DFT results

Calculations on ordered Hf0.5Zr0.5O2 [I-4m2] (1/1 superlattice) with PBE yield an atomic volume of 14.4 Å³ per atom.
As measured, Li (phase not stated) has a band gap of 0 eV (a metal, no gap). Calculations on Li [Fm-3m] with LDA yield a calculated electronic band gap of 0.00 eV.